rhombohedral ordered Cd0.4Zn0.6S0.8Te0.2 (R3m), (11-20) facet, 6.1 Å thick layer | revPBE+D3 (remark: doubtful: it includes the strain energy of another functional's geometry) | surface energy σ: 0.53 J m⁻²
monoclinic ScCu2AlO4 (C2/m), (010) facet, 7.6 Å thick layer | DFT-LDA (remark: doubtful: it includes the strain energy of another functional's geometry) | surface energy σ: 1.22 J m⁻²
tetragonal AIS, zinc dopant on a silver site, Zn doping level: 12.5% | r2SCAN meta-GGA | unit cell dimension a: 5.848 Å | cell parameter along the c axis: 11.47 Å | average bond length at the dopant site (4 nearest neighbors): 2.388 Å | relative change in volume per atom: -0.259 %
tetragonal YBi2O4Br (P4/mmm), iodine dopant on a bromine site, substituted fraction x = 1/4 | MACE-MPA-0 (machine-learned potential) | energy of substitution: 0.62 eV
trigonal CdHg2SeTe2 (P3m1), (11-20) facet, 6.9 Å thick layer | r2SCAN meta-GGA | surface energy σ: 0.21 J m⁻²
HgMg5S4Se2 (Cm) | r2SCAN+D4 | orientationally averaged effective hole mass (harmonic average): 0.621 m0
rhombohedral SbVC2 (R3m), two-dimensional crystal, 3-layer-thick film | DFT-LDA (remark: doubtful) | ionization potential: 5.90 eV
NaTmO2 (I41/amd) | GGA-PBE | unit cell dimension a: 4.585 Å | cell parameter along the c axis: 10.29 Å | ρ_calc: 6.873 g/cc | average nearest-neighbor distance: 2.291 Å | closest atom–atom distance: 2.285 Å
hexagonal YLuCl6 (P-6), neutral interstitial oxygen, 24-atom host supercell, chemical potentials taken from the elemental phases | r2SCAN meta-GGA | ΔEf: 0.45 eV
trigonal HfZrTiN3 (P3m1), bismuth dopant on a titanium site, substituted fraction x = 1/4 | PET-OMat-S (machine-learned potential) | energy of substitution: 7.55 eV
monoclinic Ge2SiN4 (P21/m), (010) facet, 7.6 Å thick layer | GGA-PBEsol | electron affinity (EA): 5.00 eV
tetragonal ordered Sn0.5Si0.5O2 (P-421m), neutral vacancy on the silicon sublattice, 24-atom host supercell, chemical potentials taken from the elemental phases | GGA-PBEsol | ΔEf: 13.90 eV
monoclinic ordered In0.2Ga0.8P (Cm), (010) facet, 7.8 Å thick layer | DFT-LDA | ionization potential: 5.54 eV
trigonal SnPb3I8 (P-3m1) | PBE+D3(BJ) | ρ_calc: 5.866 g/cc | average nearest-neighbor distance: 3.212 Å | unit cell dimension a: 9.072 Å | cell parameter along the c axis: 6.972 Å | mean interatomic distance between lead and its 6 nearest neighbouring atoms: 3.238 Å | mean interatomic distance between tin and its 6 nearest neighbouring atoms: 3.194 Å
monoclinic ordered W0.5Mo0.5Si2 (C2/m), (100) facet, 7.8 Å thick layer | GGA-PBEsol | workfunction: 4.51 eV
monoclinic BiSbTe3 (C2/m) | r2SCAN+D3(BJ) (remark: doubtful: it includes the strain energy of another functional's geometry) | E_f: -0.19 eV per atom
rhombohedral ZrTaB2 (R-3m), (10-10) facet, 3.9 Å thick layer | GGA-PBE | calculated E_gap: 0.00 eV
InGaSSe (R3m) | PBE+D3(BJ) | unit cell dimension a: 3.819 Å | cell parameter along the c axis: 23.97 Å | ρ_calc: 4.861 g/cc | average nearest-neighbor distance: 2.506 Å | mean interlayer d-spacing: 7.991 Å
cubic NaIn (Pm-3m), (110) facet, 10.7 Å thick layer | DFT-LDA | N(E) within ~0.2 eV of EF: 0.485 states/eV per atom
hexagonal boron nitride (BN) (P-6m2), two-dimensional crystal, 1 layer thick | rev-vdW-DF2 | cleaving energy: 0.35 J m⁻²
Ni3Fe, thin (111)-oriented layer, approx. thickness 8 Å, Pd instead of the outermost Ni | GGA-PBEsol (remark: doubtful) | N(E) within ~0.2 eV of EF: 0.745 states/eV per atom | spin polarisation of the electronic states near the Fermi level: -51.65 %
rhombohedral alane (AlH3) (R-3c), (11-20) facet, 6.7 Å thick layer | revPBE+D3(BJ) | ionization potential: 6.59 eV
MoO3-II (P21/m), sheet, 1 layer | rev-vdW-DF2 | average nearest-neighbor distance: 1.769 Å | thickness t measured between outermost atomic centres: 6.320 Å | unit cell dimension a: 3.688 Å | unit-cell edge length b: 3.877 Å
tetragonal CSi3 (P-4m2), neutral vacancy on the silicon sublattice (next to 2 C), 32-atom simulation cell | GGA-PBEsol | N(E) within ~0.4 eV of EF: 0.202 states/eV per atom
Ge7C (P-43m) | r2SCAN meta-GGA | N(E) within ~0.4 eV of EF: 0.078 states/eV per atom | Hill shear modulus: 60.62 GPa | modulus of elasticity (Hill average): 146.8 GPa | Γ-point frequency of the computational cell's topmost phonon branch: 500.1 cm⁻¹ | mixing energy relative to C and Ge in the Fd-3m structure: 305.9 meV atom⁻¹ | Poisson's ratio (Hill): 0.211
stannous oxide (SnO), antimony dopant on a tin site in a sheet, Sb doping level: 25% | MS2 | N(E) within ~0.4 eV of EF: 0.513 states/eV per atom
trigonal Cd3S2Se (P3m1), neutral interstitial cadmium, 24-atom host supercell, chemical potentials taken from the elemental phases | GGA-PBE | ΔEf: 2.35 eV
tetragonal Si3CGe2 (I-4m2) | DFT-LDA | N(E) within ~0.4 eV of EF: 0.128 states/eV per atom
cotunnite-type calcium hydride, lutetium dopant on a calcium site, substituted fraction x = 1/8 | HSEsol | calculated widest gap in the density of states around EF: 3.559 eV | calculated energy gap between occupied and unoccupied states: 0.000 eV
trigonal In2GaSb3 (P3m1), (11-20) facet, 4.5 Å thick layer | GGA-PBEsol | ionization potential: 4.84 eV
monoclinic Sb2SeTe2 (Pm), two-dimensional crystal, 2-layer-thick film | MACE-MPA-0+D3(BJ) (machine-learned potential) | cleaving energy: 0.46 J m⁻²
ordered BiSbSe0.5S0.5Te2, lead dopant on an antimony site (site 2 of 2) in a sheet, substituted fraction x = 1/4 | GGA-PBE | unit cell dimension a: 4.279 Å | unit-cell edge length b: 7.414 Å | thickness t measured between outermost atomic centres: 7.451 Å | average bond length at the dopant site (6 nearest neighbors): 3.192 Å | per-atom area change ΔA/A0: 0.490 %